crystal & symmetry & system & theory & mean distance from O to 2 N neighbours (for the defect's O) [Å] \\
\hline
β-Si3N4 & P63/m & vacancy of Si next to interstitial O, charge +3, C1 symmetry & PBEsol at r2SCAN's lattice & 1.405 \\